First-principles data

Calculations on a neutral v_V center (6-fold site) in rhombohedral V11 W2 (#166) (52-atom cell, W-rich) with PET-OMAD-S (machine-learned potential) yield a defect formation energy of 2.17 eV.
Calculations on a neutral Y vacancy (site 1 of 2) in Y2Cu2GeSn (P3m1) (24-atom cell, from the pure elements) with BEEF-vdW (remark: doubtful: it includes the strain energy of another functional's geometry) yield a defect formation energy of 2.93 eV.
With PBEsol, we obtain for a (010)-oriented surface of monoclinic Mo1 Ta2 W4 (#8) (6.7 Å film) a surface energy of 3.45 J/m2.
Calculations on the (101) surface of Mg2Pt (I4/mcm) (10.5 Å film) with HSE06 (remark: doubtful) yield a density of states within about 0.2 eV of the Fermi level of 0.328 states/eV per atom.